DFT results

At the HSE06 level, a random substitutional alloy of SrHf0.125Zr0.875O3 (space group I4/mcm) (remark: The cell didn't keep the structure that is given, since the atoms of one kind of site moved 0.37 Å together, so its values are those of a distorted form) shows a calculated energy gap of 5.35 eV. At the HSE06 level, a random substitutional alloy of (Y0.625Sc0.375)2O3 (space group Ia-3) shows a calculated energy gap of 5.78 eV. At the HSE06 level, a random alloy of Ba0.2Sr1.8CuO3 (space group Immm) shows a calculated energy gap of 3.07 eV. According to HSE06, a random substitutional alloy of In0.5Dy0.5TaO4 (space group P2/c) (remark: 4f levels left out) has a calculated energy gap of 5.49 eV. According to r2SCAN+U, rhombohedral Ba2MnB6O12 (space group R-3) has a calculated energy gap of 4.14 eV. At the HSE06 level, a random alloy of Ba0.892Ca0.108O (space group Fm-3m) shows a calculated energy gap of 3.45 eV. At the HSE06 level, a random substitutional alloy of GdHoTi2O7 (space group Fd-3m) (remark: The cell didn't keep the structure that is given, since the atoms of one kind of site moved 0.10 Å together, so its values are those of a distorted form; 4f levels left out) shows a calculated energy gap of 4.48 eV. According to r2SCAN, iridarsenite (iridium diarsenide) (space group P2_1/c) has a calculated energy gap of 0.91 eV. Experiment gives it an optical gap of 1.0 eV (298 K, approximate). According to HSE06, a random alloy of Cu1.9In0.1O (space group Pn-3m) (remark: The cell didn't keep the structure that is given, since its atoms moved up to 1.3 Å from their sites, so its values are those of a distorted form) has a calculated energy gap of 1.37 eV. According to r2SCAN, CaBi2O4 (space group C2/c) has a calculated energy gap of 3.03 eV. At the HSE06 level, a random substitutional alloy of NiW0.875Mo0.125O4 (space group P2/c) shows a calculated energy gap of 3.72 eV. At the HSE06 level, a random substitutional alloy of LaTi0.5Rh0.5O3 (space group Pnma) shows a calculated energy gap of 1.44 eV.